Simulation summary

[RPA, on RPBE's structures] RhCu2 in P-3m1, (0001) surface: adsorption energy of H in the RPA = -0.42 eV, adsorption energy of CO in the RPA = -0.70 eV, adsorption energy of H less that of CO in the RPA = 0.28 eV